Calculated properties

crystal & symmetry & method & result \\
\hline
W2O2I7Br & P1 & r²SCAN+rVV10 & mean distance from I to its nearest neighbour 2.694 Å \\
ThCs2IBr5 & Cm & DFT (r2SCAN) & mean distance from I to its nearest neighbour 3.093 Å; mean distance from Br to its nearest neighbour 2.838 Å \\
orthorhombic BrCs$_{2}$I$_{3}$Mg & Immm, no. 71 & DFT (r2SCAN) & mean distance from I to its nearest neighbour 2.941 Å \\
Cs2PbClI3Br2 & Fmm2 & DFT (r2SCAN) & mean distance from I to its nearest neighbour 2.950 Å \\
HfCl2I2 & P2/c & HSE06+D3 & mean distance from I to its nearest neighbour 2.675 Å \\
SnZrI5Cl & P1 & DFT-PBEsol & mean distance from I to its nearest neighbour 2.863 Å \\
monoclinic Ag$_{2}$BeBrI$_{3}$ & Cm, no. 8 & DFT (r2SCAN) & mean distance from I to its nearest neighbour 2.440 Å; mean distance from Br to its nearest neighbour 2.169 Å \\
triclinic Cl$_{3}$IRbSTa & P1, no. 1 & DFT-PBEsol & mean distance from I to its nearest neighbour 2.752 Å \\
monoclinic Br$_{4}$Cs$_{2}$I$_{2}$Th & C2/m, no. 12 & DFT (r2SCAN) & mean distance from I to its nearest neighbour 3.099 Å; mean distance from Br to its nearest neighbour 2.831 Å \\
triclinic ordered HfCl$_{2}$I$_{0.5}$Br$_{1.5}$ & P1, no. 1 & HSE06+D3 & mean distance from I to its nearest neighbour 2.670 Å \\